DFT results

r²SCAN predicts that PbCdSnSe3 in P3m1 has a conduction-band effective mass of 0.22 m0. HSE06 gives Sr₂Ag₂PSb in P6̄m2 (ε_biax = +4.5% in the (101̄0) plane) a volume per atom of 27.9 Å³ per atom. PET-OMat-S (machine-learned potential) gives Ba3AsClBr2 in P4/mmm an E_form of -2.01 eV/atom. r²SCAN gives ordered Hf₀.₂₅Ti₀.₇₅Se₂ in C2/m (ε_biax = +0.75% in the (001) plane) (remark: doubtful: the average over energy may be far from the value at the Fermi level itself, and can even change the other way) a N(E) within ~0.4 eV of E_F of 0.203 states/eV per atom. LDA gives Ag₂CaSiS₄ in Pmn2₁ (ε_biax = +3% in the (001) plane) a theoretical E_gap of 1.69 eV. MACE-MPA-0 (machine-learned potential) predicts that ZrWCoSi₂ in I4̄m2 (ε_biax = +1.5% in the (001) plane) has a strain energy E_s of 3.925 meV/atom and a mean biaxial stress (tension positive) of 2.668 GPa. HLE17 predicts that VPtSe2Te2 in P-3m1 (on the lattice of TaPtSe2Te2) has a N(E) within ~0.2 eV of E_F of 0.352 states/eV per atom, a spin polarisation in the vicinity of the Fermi level of 51.91 % and a largest atomic spin magnetic moment of 2.146 μ_B. HSE06 predicts that Ti3SSe2Te3 in P3m1 (remark: doubtful: it includes the strain energy of another functional's geometry) has an E_form of -1.08 eV/atom.